Computed values

Formula	Symmetry	Method	Remark	Energy above the ground-state hull [meV per atom]	Density ρ [g/cm^3]
Rb3La2HoTe6	C2/m, no. 12	r²SCAN+rVV10	4f levels left out	6	5.19
KMoH2Br8	P-1, no. 2	r²SCAN+U+rVV10	-	97	3.74